Simulation summary

We ran GGA-PBEsol on LaSO$_{3}$Cl (P2$_{1}$/m, No. 11) and found that its E$_{f}$ is -2.26 eV/atom.
When Ba$_{2}$MgS$_{2}$I$_{2}$ (I4/mmm, No. 139) is calculated with HSE06+BSE, the n(589 nm) with excitonic effects is 2.340.
We ran PBE0-1/3 on Ga$_{2}$AlAsSe$_{3}$ (Cm, No. 8) and found that its K$_{0}$ is 44 GPa.
When Mg$_{4}$ZnCd$_{3}$Ga$_{4}$ (P$\bar{4}$3m, No. 215) is calculated with PET-OMAD-S (machine-learned potential), the E$_{f}$ is 0.00 eV/atom.
We ran GGA-PBEsol on Sc$_{2}$Te$_{2}$O$_{6}$ClF (Pm, No. 6) and found that its reciprocal of the direction-averaged inverse hole effective mass is 2.673 m_0, its Voigt–Reuss–Hill shear modulus is 16.86 GPa, its Hill Young's modulus E$_{H}$ is 44.33 GPa, its VRH Poisson's ratio is 0.315 and its polycrystalline longitudinal sound velocity is 3.948 km s⁻¹.
When TiNi$_{2}$P$_{2}$ (I4/mmm, No. 139) is calculated with PET-OMat-S (machine-learned potential), the Voigt–Reuss–Hill shear modulus is 48.17 GPa, the Hill Young's modulus E$_{H}$ is 132.8 GPa, the second-order elastic constant C$_{11}$ is 284.4 GPa, the second-order elastic constant C$_{12}$ is 115.5 GPa, the second-order elastic constant C$_{13}$ is 139.1 GPa and the second-order elastic constant C$_{33}$ is 286.3 GPa.
We ran SG4 on TiTaCu$_{2}$ (P2/m, No. 10) and found that its E$_{f}$ is 0.19 eV/atom.
When CdHg2Zn2Te5 (Imm2) is calculated with HSE, the computed minimum direct band gap is 0.912 eV.
We ran HISS+SOC on CaRu$_{2}$SiP (I4mm, No. 107) and found that its computed bandgap energy is 0.00 eV.
We ran AM05 on GaAuBi2 (R3m) and found that its atomic volume is 31.9 Å³ per atom.
We ran HSE on Ti$_{2}$N$_{2}$O (C2/m, No. 12) and found that its mean nearest-neighbour (NN) distance of titanium for a coordination number of 6 is 2.034 Å.
We ran PBEsol+DMFT on B2 RhIn ((110) biaxial strain, ε = -1.6%) and found that its computed bandgap energy is 0.00 eV.